DFT results

1. surface reaction CH3NH_ads → CH3_ads + NH_ads over Rh(111): optB88-vdW//rev-vdW-DF2 (remark: not checked against measurements) ΔE_rxn (species adsorbed separately) -0.12 eV
2. rhombohedral IGZO (space group R3m), strontium replacing gallium (SrGa): r2SCAN with HSE06 band edges + a polaron self-interaction correction (remark: this method missed its lab check on levels) zero-phonon line for electron capture in charge state 0 2.00 eV, E_rel (e⁻ capture at q = 0) 0.82 eV, mean phonon energy of the q → q − 1 electron-capture transition with q = 0 46 meV, lower-bound Huang-Rhys factor for capture of an electron by the defect with charge 0 18.0, classical energy barrier to non-radiative electron capture by the defect in charge state 0 0.42 eV, PL band width W(300 K) for electron capture by the 0 state 0.54 eV
3. amorphous Si2N2O (1.7 NH2/nm², 3.4 OH/nm², 3.4 NH/nm²), reaction N-H* + SiH4 → N-SiH3* + H2, 1.18 nm² cell, gas at 10 Pa: transition-state theory on optB88-vdW//r2SCAN+rVV10 (remark: r2SCAN+rVV10 missed its lab check on sticking probabilities; its edge-sharing tetrahedra may be unusually reactive; one patch of a glass that a learned potential made; the slab has a lower form; with estimated vibrations) log10 of the net turnover frequency in s⁻¹ at 150 °C, neglecting competing reactions -13.1, log10 of the net turnover frequency in s⁻¹ at 250 °C, neglecting competing reactions -10.5, log10 of the net turnover frequency in s⁻¹ at 350 °C, neglecting competing reactions -8.6, log10 of the net turnover frequency in s⁻¹ at 450 °C, neglecting competing reactions -7.3
4. aqueous [Ni(C5H7O2)(OH)(H2O)3], octahedral, triplet, ligand bound by 2 carbonyl O; ligand, in any protonation state: acetylacetonate: ωB97M-V/SMD//B3LYP-D4 with no outer waters intrinsic atomic orbital (IAO) charge of the Ni atom 1.37 e, intrinsic atomic orbital charge on the acetylacetonate ligand -0.75 e, mean net charge per inner-sphere water molecule in the intrinsic atomic orbital basis 0.05 e, net IAO charge on coordinated hydroxide -0.77 e, IAO charge on the most positive H 0.428 e, unpaired spin population on the Ni atom 1.76